Calculated properties

Task: estimate the ωB97X-D3(BJ) result for the pre-reaction complex of the gas-phase protolysis InF₃ + CH₃CH₂OH → In(CH₃CH₂O)F₂ + HF (S = 0).
Answer: scissile In–F bond distance 1.95 Å, Mayer bond order of the In–F bond broken in the reaction 0.83, scissile H–O bond distance 0.97 Å, Mayer bond order of the H–O bond broken in the reaction 0.94, distance between the In and O atoms that become bonded in the reaction 2.21 Å and In-O Mayer bond order (bond formed by the reaction) 0.35

Q: What does r2SCAN meta-GGA give for Al on Zn's site next to a vacancy of Zn in wurtzite ZnO in P63mc (charge -1, C1 symmetry, local vibrational mode: the 7th highest of 7 found about its light atoms, in a phonon gap) (remark: the defect has a further local mode, which wasn't calculated)?
A: The angle between the c axis and the displacement of the defect Al atom is 28 deg.

Task: estimate the RPBE on rescaled r2SCAN geometries result for one Cl atom captured by the Ti monovacancy in Ti₂AlC in P6₃/mmc (remark: not checked against measurements; the lone vacancy reconstructs, with one Al atom moved from its own site to a site of Ti).
Answer: base-10 logarithm of the number of vacancies per host atom needed to bind half of the chlorine atoms at 100 °C -47.6, base-10 logarithm of the number of vacancies per host atom needed to bind half of the chlorine atoms at 400 °C -26.8 and base-10 logarithm of the number of vacancies per host atom needed to bind half of the chlorine atoms at 800 °C -17.2

Task: estimate the HSE06 hybrid DFT result for the Pt_Ge defect in rutile germanium oxide (minimum-energy configuration at every charge state) (remark: the supercell may bias an open shell's anisotropy; it may have changed its form; not checked against measurements).
Answer: (+1/0) charge transition level above the VBM at +2% biaxial strain in the (001) plane 0.518 eV

Task: estimate the LAK with a full core hole on r2SCAN geometries result for an O atom (neighbours Ga at 1.84 Å (which has 4 O), Zn at 2.04 Å (3 O), Zn at 2.06 Å (4 O), Zn at 2.10 Å (5 O); 2.65 Å from the defect) at an O vacancy (charge 0; the missing O was bonded to 1 Ga and 2 Zn; nearest metals Ga at 1.5 Å, Zn at 1.6 Å, Zn at 2.5 Å, Ga at 3.2 Å and Ga at 3.5 Å) in amorphous gallium-zinc oxide (5:1 Ga:Zn) (remark: such values missed their lab check; a learned potential made the glass).
Answer: oxygen K-edge absorption threshold shift ΔE relative to the same atom in the absence of the defect 0.08 eV and O K-edge XANES centroid shift (same atom, with defect minus without) -0.04 eV

Task: estimate the CCSD(T)//ωB97X-D3(BJ) result for the gas-phase dissociation ScCl2(NEt2) → ScCl2 + NEt2 (remark: not checked against measurements).
Answer: bond dissociation energy D_0 4.39 eV

Q: What does r2SCAN ΔSCF on HSE06 geometries give for an Al atom (bonded to 4 O at 1.82 to 2.04 Å and 1 Al at 2.78 Å; 1.6 Å from the defect's centre; 2.5 Å into the amorphous Al2O3 from the interface) at an O vacancy (charge 0; 2.8 Å into the amorphous Al2O3 from the interface) in a stack of Si(001) with an overlayer of Al₂O₃ (remark: atoms' shifts narrowly missed their lab check; one small model of the interface; the frozen core made Al's shifts 12% off in test molecules)?
A: The aluminum 2p binding energy minus its average over the interior of the amorphous Al₂O₃ lacking the defect is -0.72 eV.

Task: estimate the ωB97M-V/SMD//B3LYP-D4 with no outer waters result for the aqueous conversion of [Co(SO4)(OH)(H2O)4] (octahedral, singlet, ligand bound by 1 sulfuryl O) to [Co(SO4)(OH)(H2O)3] (octahedral, quintet, ligand bound by 2 sulfuryl O) (balanced by liquid water; ligand, in any protonation state: sulfate) (remark: not checked against measurements).
Answer: ΔG° at 25 °C 15.1 kJ/mol

Q: What does TASK give for Zn on Hf's site near the interface of amorphous HfO2 on amorphous InGaZn4O7 (2.5 Å into the amorphous HfO2 from interface 1, at a site bonded to 7 O) (remark: one site in one model; involves a charge at which the stack's own anions bond to each other; not converged with the cell's size; the same calculation in HSE06 missed its lab check)?
A: The E_t − E_v (+2/-2), a-InGaZn₄O₇ is 0.65 eV.

Task: estimate the r2SCAN+rVV10//rev-vdW-DF2 result for H loss from SiH₂Cl₂* to give SiHCl₂* and H* on the Si-terminated (10-12) facet of TaSi₂ already carrying 15.7 F adatoms per nm² (1.53 nm² of surface per periodic cell) (remark: the same calculation in rev-vdW-DF2 missed its lab check on clean surfaces' barriers; the surface itself rearranges; the layer rearranges into a lower form than its reference; it may split as it lands; the layer has a lower arrangement that the search missed; counts from the reactant's rearranged layer; the search may have missed a lower arrangement of the layer; may include a further rebuilding of the surface).
Answer: forward activation barrier from the adsorbed reactant 1.80 eV

Q: What does PBE0-D3(BJ)/SMD//B3LYP-D4 give for the aqueous-phase reaction of F⁻ with Si(OH)₃-SiH₂F (Si cluster model) that breaks the Si-Si bond (3 added explicit waters, c(etchant) = 1 mol/L, along the associative path) (remark: this method missed its lab check; the change with temperature is unreliable)?
A: The log10 of the per-bond transition state theory rate in s⁻¹ at 80 °C in 1 M etchant is 3.6.

Q: What does rev-vdW-DF2//r2SCAN+rVV10 give for the removal of one surface atom as H2O(g) on rearranged form of fluorinated monoclinic HfO2(-111), with F, after adsorbing 3.1 HF per nm² (1.31 nm² cell) (remark: not checked against measurements; a rebuilt layer, which a real surface needn't reach; an upper bound)?
A: The minimum removal energy over the sites sampled, any ligands coming from the surface is 1.20 eV.

Q: What does r2SCAN meta-GGA give for rhenium in P6₃/mmc (under (10-10)[-12-10] shear, all other stress components relaxed) (remark: this method missed its lab check; in r2SCAN the structure is unstable, or nearly so, even before it's strained; earlier instabilities weren't tested)?
A: The theoretical shear strength at the first true-stress peak is 14.0 GPa and the ideal-strength-to-shear-modulus ratio is 0.082.

Task: estimate the HSE06 hybrid DFT result for Cl on O's site next to Li on Ga's site in β-Ga2O3 in C2/m (charge 0, spin 1/2, on the Ga site with 4 O at a mean 1.84 Å and the O site with 3 Ga at a mean 1.91 Å, about C1 symmetry, nucleus: Ga with 6 O at 1.92 to 2.08 Å, 2.0 Å from the atom with the most spin) (remark: the isotropic part lacks core polarization).
Answer: ⁶⁹Ga principal hyperfine coupling constant (smallest in magnitude) -55.4 MHz, intermediate-magnitude principal value of the ⁶⁹Ga hyperfine tensor -56.1 MHz and largest-magnitude principal value of the ⁶⁹Ga hyperfine tensor -56.9 MHz

Q: What does DFT (PBEsol) give for antisite mixing between the sublattices of yttrium monosilicide in Cmcm (long-range order parameter S = 0.75, with 1 fully ordered and 0 fully disordered) (remark: the lattice partly rebuilt itself on relaxing; a cell changed shape, which a film might not allow)?
A: The root-mean-square displacement of atoms from their ideal lattice positions is 0.86 Å and the max. principal strain vs. ideal crystal of equal volume, any cell, ±2 % points is 3.4 %.

Task: estimate the RPBE on rescaled rev-vdW-DF2 geometries result for substitutional Pt at the Ti site 0.2 Å below the Si/Ti-terminated Ti₅Si₃(0001) surface (remark: the same calculation in rev-vdW-DF2 missed its lab check on pure metals).
Answer: substitution energy of Pt for Ti relative to bulk Pt and bulk Ti -0.98 eV and energy of the impurity at this site relative to the same kind of site 5.1 Å deep (negative means more stable here) -1.31 eV